Simulation summary

With r²SCAN, we obtain for a 2D sheet of SnZrTiS₆ an average electron effective mass of 0.53 m_0.

Calculations on tetragonal Be₃MgO₄ in I-42m, No. 121 with r²SCAN yield a volume of 8 Å^3/atom.

Calculations on PbCaZrTiO6 in F-43m with MACE-MPA-0 (machine-learned potential) yield a minimum optical phonon frequency ω_min at the Γ point (imaginary modes negative) of -190.9 1/cm.

With r2SCAN+D3(BJ)-ATM, we obtain for ZrTi3O8 in Cmmm a minimum optical phonon frequency ω_min at the Γ point (imaginary modes negative) of -95.77 1/cm.